{"compound": "MgRuO3", "space_group": "P6322", "method": "N12", "N(E) within ~0.4 eV of E_F [states/eV per atom]": 0.594, "G_VRH [GPa]": 67.76, "E_VRH [GPa]": 174.2, "elastic stiffness constant C11 [GPa]": 192.4, "elastic stiffness constant C12 [GPa]": 89.99, "elastic stiffness constant C13 [GPa]": 58.38}
{"compound": "CaPtSi", "space_group": "P213", "method": "r2SCAN meta-GGA", "N(E) within ~0.4 eV of E_F [states/eV per atom]": 0.274}
{"compound": "Ta2Mo3", "space_group": "I4/mmm", "system": "Va_Mo^× defect (8-fold site), periodic cell with 25 atoms", "method": "r2SCAN meta-GGA", "N(E) within ~0.4 eV of E_F [states/eV per atom]": 0.570}
{"compound": "TiMoB4", "space_group": "P6/mmm", "method": "r2SCAN-L", "N(E) within ~0.4 eV of E_F [states/eV per atom]": 0.367}
{"compound": "VMo4Si10", "space_group": "I4/mmm", "method": "r2SCAN meta-GGA", "N(E) within ~0.4 eV of E_F [states/eV per atom]": 0.197}
{"compound": "Ti2Te", "space_group": "I4/mmm", "system": "Va_Ti^× defect, periodic cell with 27 atoms", "method": "r2SCAN meta-GGA", "N(E) within ~0.4 eV of E_F [states/eV per atom]": 0.810}
{"compound": "Sr4Pd5Zn3", "space_group": "P-6m2", "system": "Va_Zn^× defect (site 1 of 2), periodic cell with 36 atoms", "method": "DFT (PBEsol)", "N(E) within ~0.4 eV of E_F [states/eV per atom]": 0.368}
{"compound": "V2Pd", "space_group": "Fd-3m", "system": "N_i^× defect, periodic cell with 24 atoms", "method": "DFT-LDA", "N(E) within ~0.4 eV of E_F [states/eV per atom]": 0.938}
{"compound": "Mg2CuGa8", "space_group": "Cmmm", "method": "N12", "N(E) within ~0.4 eV of E_F [states/eV per atom]": 0.368}
{"compound": "CaRhFeP2", "space_group": "F222", "method": "DFT-LDA", "N(E) within ~0.4 eV of E_F [states/eV per atom]": 0.563}
{"compound": "Cr2Co3Ir3", "space_group": "Fmmm", "method": "DFT (PBEsol)", "remark": "doubtful", "N(E) within ~0.4 eV of E_F [states/eV per atom]": 1.044, "spin polarisation of the electronic states near the Fermi level [%]": 33.22, "G_VRH [GPa]": 192.3, "E_VRH [GPa]": 458.8, "maximum phonon frequency at Γ (simulation cell) [cm⁻¹]": 268.6, "largest local magnetic moment (spin contribution) [μ_B]": 1.534}
{"compound": "TiCoSn", "space_group": "Pnma", "system": "Zn_Sn defect, 1 of 8 replaced", "method": "HISS", "remark": "doubtful: the average over energy may be far from the value at the Fermi level itself, and can even change the other way", "N(E) within ~0.4 eV of E_F [states/eV per atom]": 0.354}
{"compound": "Ca4La2As3O2", "space_group": "I4/mmm", "system": "H_i^× defect, periodic cell with 44 atoms", "method": "HSE06 hybrid DFT", "remark": "doubtful", "N(E) within ~0.4 eV of E_F [states/eV per atom]": 0.152}
{"compound": "CaAu2Zn2Ga2", "space_group": "R-3m", "system": "Ag_Zn defect, 1 of 8 replaced", "method": "MS0", "N(E) within ~0.4 eV of E_F [states/eV per atom]": 0.339}
{"compound": "Pd3Se2", "space_group": "R32", "system": "Pd_Se^× defect, periodic cell with 45 atoms", "method": "HISS", "N(E) within ~0.4 eV of E_F [states/eV per atom]": 0.362}
{"compound": "MgHf12In3", "space_group": "P4/mmm", "system": "In_Hf^× defect (site 4 of 5), periodic cell with 32 atoms", "method": "r2SCAN meta-GGA", "N(E) within ~0.4 eV of E_F [states/eV per atom]": 0.801}
{"compound": "Pt2CuGa", "space_group": "I4/mmm", "method": "DFT-LDA", "N(E) within ~0.4 eV of E_F [states/eV per atom]": 0.260}
{"compound": "Fe3Pt4Cu", "space_group": "P4/mmm", "method": "r2SCAN meta-GGA", "N(E) within ~0.4 eV of E_F [states/eV per atom]": 0.600, "spin polarisation of the electronic states near the Fermi level [%]": -48.15, "largest local magnetic moment (spin contribution) [μ_B]": 3.306}
{"compound": "CaLa2Ag3Au3", "space_group": "P-62m", "method": "DFT (PBEsol)", "N(E) within ~0.4 eV of E_F [states/eV per atom]": 0.646, "G_VRH [GPa]": 14.93, "E_VRH [GPa]": 41.70, "maximum phonon frequency at Γ (simulation cell) [cm⁻¹]": 168.2, "ΔE_mix vs. P6/mmm CaLa2Ag6 and P6/mmm CaLa2Au6 [meV per atom]": -22.51, "Poisson's ratio (Hill)": 0.397}
{"compound": "ZrB2", "space_group": "P-3m1", "system": "Na_Zr defect, 1 of 18 replaced", "method": "OFR2", "N(E) within ~0.4 eV of E_F [states/eV per atom]": 0.116}
{"compound": "RuBi2O6", "space_group": "C2/m", "system": "Ge_Bi defect (8-fold site), 1 of 8 replaced", "method": "r2SCAN meta-GGA", "N(E) within ~0.4 eV of E_F [states/eV per atom]": 0.306}
{"compound": "Mg5Zn", "space_group": "Pmmm", "system": "Al_Zn defect, 1 of 12 replaced", "method": "optB88-vdW", "N(E) within ~0.4 eV of E_F [states/eV per atom]": 0.354}
{"compound": "NbVN2", "space_group": "P-6m2", "system": "B_N defect (next to 6 V), 1 of 24 replaced", "method": "DFT (PBEsol)", "N(E) within ~0.4 eV of E_F [states/eV per atom]": 0.390}
{"compound": "NaCrF6", "space_group": "R-3", "system": "Mn_Cr defect, 1 of 4 replaced", "method": "DFT (PBEsol)", "N(E) within ~0.4 eV of E_F [states/eV per atom]": 0.516, "spin polarisation of the electronic states near the Fermi level [%]": 98.38, "net magnetic moment of the simulation cell (spin only) [μ_B]": 5, "largest local magnetic moment (spin contribution) [μ_B]": 1.981}
{"compound": "TaZnAl2", "space_group": "P4/mmm", "system": "Ta_Zn^× defect, periodic cell with 32 atoms", "method": "DFT (PBEsol)", "N(E) within ~0.4 eV of E_F [states/eV per atom]": 0.415}
{"compound": "L12 Ni3Fe", "space_group": "Pm-3m", "system": "Hf substituting for Fe, 1 in 8", "method": "HSE06 hybrid DFT", "N(E) within ~0.4 eV of E_F [states/eV per atom]": 0.220, "spin polarisation of the electronic states near the Fermi level [%]": -8.43, "net magnetic moment of the simulation cell (spin only) [μ_B]": 39.18, "largest local magnetic moment (spin contribution) [μ_B]": 3.560}
{"compound": "Zr2WGe2", "space_group": "P4/mbm", "method": "r2SCAN meta-GGA", "N(E) within ~0.4 eV of E_F [states/eV per atom]": 0.324}
{"compound": "Lu5Rh3", "space_group": "P63/mcm", "system": "Rh_Lu^× defect (8-fold site), periodic cell with 32 atoms", "method": "r2SCAN meta-GGA", "N(E) within ~0.4 eV of E_F [states/eV per atom]": 0.563}
{"compound": "Cr3Si-type Nb3Si", "system": "Bi_Si defect, doped with 6.25% bismuth", "method": "DFT-LDA", "N(E) within ~0.4 eV of E_F [states/eV per atom]": 1.053}
{"compound": "TiTa2Mo", "space_group": "Immm", "system": "W_Ta defect, 1 of 18 replaced", "method": "r2SCAN+rVV10", "N(E) within ~0.4 eV of E_F [states/eV per atom]": 1.069}
{"compound": "Mo3Zn", "space_group": "Pm-3n", "system": "Va_Mo^× defect, periodic cell with 32 atoms", "method": "vdW-DF2", "N(E) within ~0.4 eV of E_F [states/eV per atom]": 0.767}
{"compound": "AgCuGa4", "space_group": "P4/mmm", "system": "Pb_Ag defect, 1 of 4 replaced", "method": "r2SCAN+rVV10", "N(E) within ~0.4 eV of E_F [states/eV per atom]": 0.278}